Computed values

| compound | symmetry | functional | result |
|---|---|---|---|
| MnK2RbS4 | I-42m | r2SCAN+rVV10 shifted to the HSE06 gap | RI (long-wavelength limit) 2.14; high-frequency relative permittivity 4.56; refractive index at 589 nm 2.93; birefringence in the long-wavelength limit 0.061; birefringence Δn at 589 nm 0.593; photon energy at which the direct absorption coefficient reaches 1 μm⁻¹ 2.08 eV |
| AuUSi | P-6m2 | DFT-r2SCAN | CIE 1976 lightness 74; CIELAB a* 2; b* (CIELAB color) 4; chroma (C*_ab) 4 |
| NiRh4 | Immm | DFT-r2SCAN | mean atoms-in-molecules (AIM) basin volume for Ni 10.5 Å3; mean atoms-in-molecules (AIM) basin volume for Rh 13.9 Å3 |
| PdIrSb4 | P21/c | DFT-r2SCAN | 400–700 nm absorption cross section per volume of a sphere in water in the small-particle limit 11 μm²/μm³; 700–1350 nm absorption cross section per volume of a sphere in water in the small-particle limit 4.0 μm²/μm³ |
| CuFeMnGe2 | Pmma | DFT-r2SCAN | magnetization M 0.96 μB/atom |
| Ta3SiS6 | P63/mcm | DFT-r2SCAN | mean interband ε″ (800–2500 nm) 4.0 |
| ordered Sr0.5Ca0.5MgIn2 | R-3m | DFT-r2SCAN | dip position in the reflection spectrum 660 nm; minimum reflectance of the dip 61 % |
| ZrS2 | P21/m | DFT-r2SCAN | E(VB) − E(VB−1) 0.37 eV |
| SrAg2As2 | I4/mmm | DFT-r2SCAN | shortest As–As distance 2.58 Å; Ag–As nearest-neighbor distance 2.72 Å; Sr–As nearest-neighbor distance 3.36 Å |
| VCs2I2Br4 | I4/mmm | r2SCAN+U+rVV10 | net magnetization 0.036 T |
| Ga4Zn4Y3 | Immm | DFT-r2SCAN | Drude plasma energy ħΩ_p 3.18 eV; rms Fermi velocity ⟨v_F²⟩^(1/2) 5.81 ×10⁵ m/s; figure of merit ρ_0λ 31.0 ×10⁻¹⁶ Ω m²; minimum plasma frequency 2.74 eV; largest principal plasma frequency 3.85 eV; ρλ product along the best axis 22.4 ×10⁻¹⁶ Ω m² |
| GeB2S4 | Cccm | DFT-r2SCAN | dE_g/dP 17.6 meV/GPa; calculated volume deformation potential of the band gap a_V -0.97 eV; B 55.0 GPa |
| C12H13N7O3 | P-1 | r2SCAN+rVV10 | H–N nearest-neighbor distance 1.02 Å; C–H nearest-neighbor distance 1.08 Å; C–O nearest-neighbor distance 1.23 Å; C–N nearest-neighbor distance 1.33 Å |
| Bi2Po2S | R-3m | r2SCAN+rVV10 shifted to the HSE06 gap | RI (long-wavelength limit) 4.97; high-frequency relative permittivity 24.7; refractive index at 589 nm 6.14; birefringence in the long-wavelength limit 0.348; birefringence Δn at 589 nm 0.209; photon energy at which the direct absorption coefficient reaches 1 μm⁻¹ 0.81 eV |
| ZnCuNb | I4mm | DFT-r2SCAN | real part of the dielectric constant at a wavelength of 633 nm 0.92; Im(ε) at 633 nm 10 |
| CoMg3Y4 | P4/mmm | DFT-r2SCAN | worst-axis resistivity scaling figure of merit ρ_0 × λ 33.2 ×10⁻¹⁶ Ω m²; current spin polarisation P 34 % |